1. SiC in F-43m, B on Si's site at the Si core of the Lomer edge dislocation, Burgers vector 1/2⟨110⟩, line along ⟨110⟩, glide plane (001), core structure: 5/7 ring, one defect per 12.3 Å of line: r²SCAN (remark: the crystal between the cell's cores is strongly sheared) distance between boron and its closest atom in the bulk, charge -1 1.77 Å, Lowdin charge of B, bulk defect in charge state -1 0.10 e